Calculated properties

r²SCAN+rVV10 gives LuScO2I2 [C2/m] an in-plane electron effective mass of 1.6 mₑ, a m_e* (DOS) of 4.2 mₑ, a N_c at 300 K of 2.2e+20 cm⁻³, an E_CB2 − E_CB1 of 0.00 eV, an effective hole mass of 0.85 mₑ and an in-plane m_h* of 0.58 mₑ.